| compound | symmetry | theory | result |
|---|---|---|---|
| NbCrB₂ | #38 | DFT-r2SCAN | E_f -0.54 eV atom⁻¹ |
| IrPtB | #11 | DFT-r2SCAN | mean interband ε″ (800–2500 nm) 34 |
| Y₂AgAu₄Ga₃ | #115 | DFT-r2SCAN | Bader partial charge averaged over Y sites 1.83 e; Bader partial charge averaged over Ag sites -0.15 e; Bader partial charge averaged over Au sites -1.09 e; Bader partial charge averaged over Ga sites 0.28 e |
| CsCuTc2O8 | P-3 | DFT-r2SCAN | mean atomic volume 17.6 Å³ per atom |
| CoPO₄ | #20 | r²SCAN+U shifted to the HSE06 gap | threshold energy for direct absorption of 1 per micrometer 2.98 eV; theoretical absorption threshold measured from the band-gap energy 0.01 eV; threshold energy for direct absorption of 10 per micrometer 3.08 eV; coefficient of direct absorption for 589 nm light 0.00 per μm; photovoltaic efficiency limit of a 0.5 μm film from direct optical transitions 4.9 % |
| ThBiSb | #129 | r²SCAN+rVV10 | V_zz at the Th nucleus 7.35 ×10²¹ V/m²; EFG asymmetry (Th) 0.00; abs(C_Q) for Th 553 MHz; highest ν_NQR(Th) 166 MHz; V_zz at the Bi nucleus -68.3 ×10²¹ V/m²; EFG asymmetry (Bi) 0.00 |
| Hf₃Cu₄Si₂ | #189 | DFT-r2SCAN | density of states at the Fermi energy 0.33 per eV per atom |
| SrMg₂AuGa | #107 | DFT-r2SCAN | mean Sr Bader volume 20.5 Å^3; mean Mg Bader volume 8.6 Å^3; mean Au Bader volume 42.8 Å^3; mean Ga Bader volume 38.9 Å^3 |
| Cs₂TcBr₂Cl₄ | #12 | r²SCAN+rVV10 shifted to the HSE06 gap | refractive index at 589 nm for light polarized along b 1.99; n at 589 nm along the indicatrix axis 31° from the crystallographic c axis 1.99; refractive index at 589 nm for light polarized at 30° to a 2.12 |
| Cs₃Dy₃ZrS₈ | #166 | r²SCAN+rVV10 | Bader partial charge averaged over Cs sites 0.81 e; Bader partial charge averaged over Dy sites 1.96 e; Bader partial charge averaged over Zr sites 2.24 e; Bader partial charge averaged over S sites -1.32 e |
| Cr₂Pt₉Ga | #123 | DFT-r2SCAN | saturation magnetisation μ_0M_s 0.39 T; spin polarization of the density of states at the Fermi level 40 % |
| Y₃Mg₃CuZnGa | #174 | DFT-r2SCAN | ρλ along the worst axis 26.7 ×10⁻¹⁶ Ω m² |